DFT results

Q: What does LAK on r2SCAN geometries give for an In atom (bonded to 5 O; 3.44 Å from the defect) at interstitial H (charge -1; as H on metal; nearest metals Ga at 1.6 Å, Ga at 2.0 Å, Ga at 2.8 Å, Zn at 3.3 Å and In at 3.4 Å) in a-InGaZnO4 (low density, 4.75 g/cc) (remark: such values missed their lab check, which had only other elements; a learned potential made the glass; usually not the lowest form at this charge)?
A: The quadrupole coupling C_Q of ¹¹⁵In is 260 MHz.

Task: estimate the r2SCAN+rVV10 result for a lone Ru ad-atom directly on NiAl(110), with no layer in between.
Answer: distance to the nearest Ni atom (at its lowest site) 2.36 Å, height above the clean surface's outermost atom (at its lowest site) 1.49 Å, Bader charge (at its lowest site) -0.92 e and magnitude of its Hirshfeld spin moment (at its lowest site) 1.84 μB

Q: What does HSE06 on r2SCAN geometries give for a Zn atom (bonded to 3 O; to 4 O without the defect; 1.82 Å from the defect) at an O vacancy (charge 0; the missing O was bonded to 1 Ga and 2 Zn; nearest metals Zn at 1.5 Å, Ga at 1.6 Å, Zn at 1.8 Å, Zn at 3.4 Å and In at 3.6 Å) in amorphous multicomponent oxide with In, Ga and Zn cations in a mole ratio of 1:1:4 (remark: such values missed their lab check; a learned potential made the glass)?
A: The quadrupole coupling C_Q of ⁶⁷Zn is -13.8 MHz.

Q: What does r2SCAN+rVV10 give for the reaction CH3* + H* → CH4(g) (recombinative desorption) at two neighbouring rebonded atoms at a step's foot (Ge-CH3 and Ge-H) on otherwise Cl-terminated Si(001)-(2×1) with rebonded SB steps (lateral cell area of 4.73 nm²) (remark: not checked against measurements; a state with two lone dangling bonds may have a lower, spin-polarized form)?
A: The reaction energy (to the separated products) is 1.42 eV, the reaction energy (to the adsorbed products, before desorption) is 1.29 eV and the desorption energy of the gaseous product is 0.13 eV.

Q: What does r2SCAN on r2SCAN+rVV10 geometries give for the reaction Si-H + HF → Si-F + H2 of one molecule with one Si-H bond in amorphous SiCN:H with a hydrogen content of 21 at.% (simulation cell Si46N32C26H28) (at one 1.49 Å bond picked as typical, with the attacked Si bonded to H at 1.49, N at 1.81, C at 1.94 and C at 2.13 Å, and the leaving H to 1 Si) (remark: not checked against measurements; the glass is a bond-switching model; this glass's gap and easiest reactions may be those of defects)?
A: The energy of the molecule beside the bond before it reacts (relative to the free gas and the empty glass) is -0.90 eV.

Task: estimate the r2SCAN-D4/SMD//B3LYP-D4 result for neutral aqueous hydrolysis of Hf(OH)2F–OHf(OH)3 (a cluster mimicking HfO2) at the Hf–O bond (hydrolysis in pure H₂O, 3 explicit waters in addition to the reactants) (remark: this method missed its lab check; includes the metal's uptake of water; the metal may hold too few waters; forms with a further bridge, which can be much lower, were left out).
Answer: Gibbs energy of the reactant complex relative to the separated reactants (25 °C) -113.7 kJ/mol, Gibbs energy of the transition state relative to the separated reactants (Hf-O breaks, 25 °C) -62.3 kJ/mol and Gibbs energy of the product complex relative to the separated reactants (25 °C) -76.7 kJ/mol

Q: What does r2SCAN-D4//ωB97X-D3(BJ) give for the product complex of the gas-phase ligand exchange SiH3N(CH3)2 + Al(CH3)3 → SiH2(CH3)(N(CH3)2) + AlH(CH3)2 (multiplicity = 1) (remark: not checked against measurements)?
A: The enthalpy at 298 K relative to the separated reactants is -108.4 kJ/mol.

Q: What does transition-state theory on optB88-vdW//r2SCAN+rVV10 give for the reaction [C4H10O3Si]H* + MoO2Cl2 → [C4H10O3Si]MoO2Cl* + HCl at a full inhibitor layer of butyltrihydroxysilane (bound by Si(nBu)(OH)3 + OH* → SiC4H11O3* + H2O; 3.6 per nm²), less one molecule per cell, on OH-terminated amorphous Al2O3 (7.2 OH nm⁻²) (1.11 nm² surface unit cell, gas-phase pressure of 10 Pa) (remark: not checked against measurements; an unconfirmed saddle; one patch of a glass that a learned potential made; the reference layer relaxed to a lower form; the separated products may be too high; the slab has a lower form; with estimated vibrations)?
A: The log10 of the net rate per site in s⁻¹, ignoring competing reactions (250 °C) is -1.6, the log10 of the net rate per site in s⁻¹, ignoring competing reactions (400 °C) is -1.3 and the log10 of the net rate per site in s⁻¹, ignoring competing reactions (550 °C) is -1.1.

Task: estimate the DFT (PBEsol) result for Y-doped wurtzite AlN with Y on 16.7% of cation sites ((0001) growth plane, -3% biaxial strain, disorder represented by a single quasi-random Al40Y8N48 supercell) (remark: the same calculation in r2SCAN+rVV10 missed its lab check).
Answer: optical permittivity perpendicular to c 5.14 and optical permittivity along c 5.34

Task: estimate the ωB97M-V//ωB97X-D3(BJ) result for the reaction of RuF5 with N2H4 to form Ru(NH2NH)F4 and HF in the gas phase (remark: this method missed its lab check on transition metals' reaction enthalpies; spin-contaminated).
Answer: reaction enthalpy at 298 K -196.3 kJ/mol, Gibbs energy of reaction at 100 °C and 1 bar -190.0 kJ/mol, Gibbs energy of reaction at 200 °C and 1 bar -188.4 kJ/mol, Gibbs energy of reaction at 300 °C and 1 bar -187.0 kJ/mol and Gibbs energy of reaction at 400 °C and 1 bar -185.9 kJ/mol

Task: estimate the G0W0@r2SCAN + r2SCAN relaxation energies result for a Mo substitutional on Ga (Mo(Ga)) in monoclinic gallium sesquioxide (4i Wyckoff site, 4 O neighbours, mean distance 1.85 Å) (remark: less sure for a partly filled d or f shell; an unsure finite-size correction; the host's gap may be too narrow; not converged with the cell's size; not checked against measurements).
Answer: transition level above valence band (+3/+2) 1.88 eV

Q: What does r2SCAN-D4//ωB97X-D3(BJ) give for the gas-phase dissociation SnMe(OMe)3 → SnMe(OMe)2 + OCH3 (remark: not checked against measurements)?
A: The bond dissociation energy at 0 K is 2.97 eV.

Q: What does rev-vdW-DF2 give for the CHCHCHCHCH + O → CHCHCHCHC + OH reaction with all species adsorbed on Ir(111) (remark: not checked against measurements)?
A: The reaction energy (each species adsorbed separately) is -0.01 eV.

Q: What does scalar-relativistic LDA give for an isolated neutral F–Ca atom pair (lowest state found, E(AB) − E(A) − E(B)) (remark: not checked against measurements)?
A: The interaction energy (0.125 Å apart) is 9144.6 eV, the interaction energy (0.15 Å apart) is 6713.6 eV, the interaction energy (0.2 Å apart) is 3912.5 eV, the interaction energy (0.25 Å apart) is 2445.7 eV, the interaction energy (0.3 Å apart) is 1624.4 eV and the interaction energy (0.35 Å apart) is 1139.5 eV.

Q: What does ωB97X-D3(BJ) give for gaseous 4-CF3C6H4NH2 (name: 4-(trifluoromethyl)aniline)?
A: The Hirshfeld charge on the NH2 group is 0.07 e, the least positive Hirshfeld charge on one C atom that bears no H is -0.07 e, the most positive Hirshfeld charge on one C atom that bears no H is 0.23 e, the least positive Hirshfeld charge on one CH group is -0.01 e, the most positive Hirshfeld charge on one CH group is 0.02 e and the Hirshfeld charge on each F atom is -0.09 e.

Q: What does scalar-relativistic r2SCAN give for an isolated neutral Sr–I atom pair (lowest electronic state found, interaction energy divided by the bare nuclear Coulomb repulsion) (remark: not checked against measurements)?
A: The screening function (1.4 Å apart) is 0.00302, the screening function (1.5 Å apart) is 0.00232, the screening function (1.6 Å apart) is 0.00177, the screening function (1.8 Å apart) is 0.000943, the screening function (2 Å apart) is 0.000412 and the screening function (2.2 Å apart) is 7.46e-05.

Q: What does r2SCAN-D4//ωB97X-D3(BJ) give for the reactant complex of the gas-phase reaction MoH2Cp2 + HOSiH2OSiH2OH → MoH(OSiH2OSiH2OH)Cp2 + H2 (singlet; path: proton relay through the neighboring OH; second reactant: a molecular model of a pair of neighbouring silanols; surface modeled: silica) (remark: not checked against measurements)?
A: The enthalpy at 298 K relative to the separated reactants is -58.4 kJ/mol.

Task: estimate the r2SCAN with HSE06 band edges result for Li on Si's site in GeSi3 [P-4m2] (an ordered alloy, on the 2g site with 2 Si + 2 Ge neighbours at a mean 2.38 Å, in the growth that favours it most, with chemical potentials relative to the elements of -0.6 eV for Li and 0 eV for Si) (remark: the defect may not keep this charge in a larger cell; an unsure finite-size correction; not checked against measurements).
Answer: formation energy with Fermi level at valence band top (charge -3) 6.38 eV

Task: estimate the r2SCAN+rVV10 result for initially bare Si(100), with buckled dimers (p(2×2)), after adsorbing 3.4 HF per nm² (1.18 nm² cell).
Answer: mean Bader charge (added F bonded to 1 Si) -0.88 e and mean F-Si bond length (added F bonded to 1 Si) 1.609 Å

Q: What does HSE06 hybrid DFT give for a pair made of a Sn substitutional on Si and an O vacancy (Sn(Si)–V(O)) in alpha-quartz silicon(IV) oxide [No. 154] (charge +1, spin 1/2, about C1 symmetry, nucleus: Sn with 3 O at 1.93 to 1.95 Å, part of the defect and with the most spin) (remark: this charge is never the stable one)?
A: The net spin on the atom (in its Voronoi cell) is 0.625 electrons, the net s spin on the atom (in its PAW sphere) is 0.275 electrons, the net p spin on the atom (in its PAW sphere) is 0.186 electrons, the net d spin on the atom (in its PAW sphere) is 0.004 electrons and the net f spin on the atom (in its PAW sphere) is 0.011 electrons.

Q: What does rev-vdW-DF2 give for SiH3OCH(CH2N(CH3)2)(CH3)* → dmap* + SiH3* on Ni-terminated δ-Ni2Si(100) (b < a < c) (dmap: 1-dimethylamino-2-propoxide) (remark: it probably has a faster way to split)?
A: The O-Si distance in the transition state (breaking bond) is 2.56 Å, the magnitude of the transition state's imaginary frequency (rigid slab) is 124 cm-1, the net Bader charge on the adsorbate in the transition state is -0.55 e and the zero-point correction to the forward barrier is -0.06 eV.

Task: estimate the ωB97M-V/C-PCM//B3LYP-D4 result for the Si–O bond-breaking reaction in aqueous OH⁻ etching of strained SiO2, modeled at SiF2-O in the ring cluster SiF2O(SiH2O) (plus 3 explicit H2O, etchant conc. 1 M, proceeding associatively) (remark: this method missed its lab check; rough, as its top isn't a saddle).
Answer: Gibbs energy barrier at 25 °C (largest rise from the reactants or any minimum reached first) 41.0 kJ/mol and log10 of the Eyring rate per bond in s⁻¹ (25 °C, 1 mol/L of etchant) 5.6

Task: estimate the r2SCAN+SOC result for CaNi2Si [No. 194] (remark: not checked against measurements).
Answer: product ρλ of resistivity and mean free path (constant mean free path, along a) 7.49 ×10⁻¹⁶ Ω m², product ρλ of resistivity and mean free path (constant mean free path, along c) 36.1 ×10⁻¹⁶ Ω m² and product ρλ of resistivity and mean free path (constant mean free path, averaged over directions) 10.2 ×10⁻¹⁶ Ω m²

Task: estimate the r2SCAN+rVV10 result for Al-doped 180° (010) domain wall (Al on the Zr site) in the polar orthorhombic Pca2_1 phase of ZrO2 (tetragonal motif maintained across the boundary, polar layers not offset, defect with charge -1 at (0, 0, 0) in the paraelectric parent cell, 54 Å² of boundary per defect, boundary motion via O ions shifting inside their own cation tetrahedra) (remark: not checked against measurements).
Answer: barrier for the same area of wall without the defect 0.096 eV